Computed values

| Formula | Space group | Method | K0 [GPa] |
|---|---|---|---|
| Cs2TeCl4I2 | I4/mmm | DFT (PBEsol) | 11 |
| Mo5Cr4 | I4/mmm, no. 139 | DFT (PBEsol) | 273 |